Calculated properties

formula & symmetry & functional & result \\
\hline
Sc₃ZrRu & C2/m, No. 12 & r2SCAN & mean Bader charge (Sc) 1.12 e; mean Bader charge (Zr) -0.80 e; mean Bader charge (Ru) -2.57 e \\
CaSc3Pd4 & P4/mmm & r2SCAN & energy of formation -0.87 eV/atom \\
C₄H₉Cl₂N₃Pt & C2/c, No. 15 & r²SCAN+rVV10 & electrons per atom (filled shells, Pt 5d) 8.5; band centre from the valence band top (filled shells, Pt 5d) -1.81 eV; electrons per atom (filled shells, C 2p) 2.6; band centre from the valence band top (filled shells, C 2p) -5.81 eV; electrons per atom (filled shells, N 2p) 3.9; band centre from the valence band top (filled shells, N 2p) -6.19 eV \\
SrFeO₂I & C2/m, No. 12 & r²SCAN+U & mean electron mass 22.00 m_e \\